Simulation summary

crystal; symmetry; functional; remark; result
Bi2ScSbSe2Te4; Pm; DFT-LDA; -; harmonic average of the effective mass of holes over crystal directions 0.171 m_e
NaBiZr2O6; C2/m; PBEsol+U; -; harmonic average of the effective mass of holes over crystal directions 1.792 m_e
LaScTaNbO8; Cm; GGA-PBEsol; doubtful; harmonic average of the effective mass of holes over crystal directions 3.917 m_e
AsPI6; R3; PBE+D3(BJ); -; "harmonic average of the effective mass of holes over crystal directions 0.980 m_e; polycrystalline shear modulus in the Voigt-Reuss-Hill approximation 10.21 GPa; aggregate Young's modulus Y (VRH) 24.87 GPa; highest zone-center phonon frequency of the computed cell 248.3 cm⁻¹; mixing enthalpy with respect to R-3 PI3 and R-3 AsI3 3.275 meV/atom"